| compound | space group | theory | remark | result |
|---|---|---|---|---|
| tetragonal Sr3Ga2O6 | I4/mmm | r2SCAN | - | volume 13.6 Å³ per atom |
| SnSe2 on ZrS3 | - | r2SCAN+rVV10 with HSE06 band edges | this method failed a lab check: barrier for holes | barrier height for holes going from ZrS3 to SnSe2 -0.170 eV |
| SrS(100) [Fm-3m]/ZnS(100) [F-43m] interface | - | r2SCAN+rVV10 with HSE06 band edges | - | barrier height for holes going from SrS to ZnS -0.140 eV; barrier height for electrons going from ZnS to SrS -0.127 eV |
| vertical WSi2N4/WSTe heterostructure of monolayers | - | HSE06 with r2SCAN's spin-orbit shift | - | calculated band gap of WSTe 1.65 eV; calculated band gap of WSi2N4 2.73 eV |